According to DFT (r2SCAN), YB2C2 (No. 140) has a λ at the reflectance dip of 560 nm and a reflectance at the dip minimum of 21 %.
At the DFT (r2SCAN) level, Ba2AgAu3Zn4 (P-4m2) shows a λ at the reflectance dip of 530 nm and a reflectance at the dip minimum of 60 %.
According to DFT (r2SCAN), Ga2Ag3Mg2 (No. 12) has a λ at the reflectance dip of 650 nm and a reflectance at the dip minimum of 60 %.
At the DFT (r2SCAN) level, AuAgScY (No. 216) shows a λ at the reflectance dip of 460 nm and a reflectance at the dip minimum of 19 %.